DFT results

MnSnTe$_{5}$ (I-4) | r2SCAN+rVV10 | shear modulus: 15.2 GPa | Young's modulus: 36.8 GPa